3C-gallium phosphide, vacancy on the P sublattice | r2SCAN with HSE06 band edges (remark: further charges may be stable) | emission width at 300 K (hole capture at charge 0): 0.34 eV
Ta₆O₁₃(TeO₃)₂ (space group P6₃/m), vacancy on the Te sublattice | r2SCAN+rVV10 with HSE06 band edges | emission width at 300 K (electron capture at charge +2): 0.75 eV
thorium nitride fluoride (space group R3̄m), native N interstitial | r2SCAN with HSE06 band edges | emission width at 300 K (electron capture at charge 0): 0.67 eV
ordered In₀.₈₇₅Ga₀.₁₂₅P (space group F4̄3m), vacancy on the Ga sublattice | r2SCAN+rVV10 with HSE06 band edges (remark: further charges may be stable) | emission width at 300 K (electron capture at charge -2): 0.20 eV
ZnZrNb2O8 (space group P2), Nb on Zr's site | r2SCAN with HSE06 band edges | emission width at 300 K (hole capture at charge 0): 0.56 eV
ordered Mg₀.₁₂₅Zn₀.₈₇₅Se (space group F4̄3m), substitutional Hf impurity at the Mg site | r2SCAN with HSE06 band edges (remark: further charges may be stable) | emission width at 300 K (hole capture at charge +1): 0.28 eV
Mg₅ZnO₆ (space group C2/m), substitutional Li impurity at the Zn site | r2SCAN with HSE06 band edges (remark: further charges may be stable) | emission width at 300 K (electron capture at charge 0): 0.71 eV
monoclinic hafnium oxide, Ti at an interstitial site | DD-RSH-CAM | emission width at 300 K (hole capture at charge +2): 0.65 eV